First-principles data

Q: What does HSE06 hybrid DFT give for HgCo(SCN)4 (cobalt mercury thiocyanate) [I-4, tetragonal]?
A: The calculated band gap is 3.33 eV.

Task: estimate the r2SCAN meta-GGA result for Sr2GaSi3 [Fmmm, orthorhombic].
Answer: volume 23.1 Å^3/atom